r2SCAN predicts that an ordered alloy with lithium at a site fraction x = 1/16 on the tungsten sublattice of tungsten (W) (#229) (neutral W15Li cell of symmetry Pm-3m, in tension along [100], other stresses relaxed) has a [010] lateral strain at a longitudinal tensile strain of 1% of -0.3 %, a [010] lateral strain at a longitudinal tensile strain of 2.5% of -0.7 %, a [010] lateral strain at a longitudinal tensile strain of 5% of -1.4 %, a [010] lateral strain at a longitudinal tensile strain of 7.5% of -2.1 %, a [010] lateral strain at a longitudinal tensile strain of 10% of -2.8 % and a [010] lateral strain at a longitudinal tensile strain of 12.5% of -3.7 %. r2SCAN predicts that an ordered alloy with Ni on 1 of 16 Mo sites in Mo (Im-3m) (neutral Mo15Ni cell of symmetry Pm-3m, in tension along [100], other stresses relaxed) has a [010] lateral strain at a longitudinal tensile strain of 12.5% of -3.7 %, a [010] lateral strain at a longitudinal tensile strain of 13.8% of -4.2 % and a [010] lateral strain at a longitudinal tensile strain of 15% of -4.8 %. r2SCAN predicts that vanadium nitride (VN) (#225) (in tension along [100], other stresses relaxed) (remark: in r2SCAN the structure is unstable, or nearly so, even before it's strained; run without spin, though a magnetic state lies lower at the highest stress) has a [010] lateral strain at a longitudinal tensile strain of 15% of -2.5 %, a [010] lateral strain at a longitudinal tensile strain of 17.5% of -2.8 % and a [010] lateral strain at a longitudinal tensile strain of 20% of -3.1 %.